Task: estimate the PET-OMAD-S+D3(BJ) (machine-learned potential) result for SrTe [P63/mmc].
Answer: volume per atom 34.8 Å^3/atom

Q: What does HSE06 give for the Si_In defect (site 1 of 2) in CdIn2O6Sn [R3] (1 in every 6 substituted) (remark: doubtful: it includes the strain energy of another functional's geometry)?
A: The energy of substitution is -0.66 eV.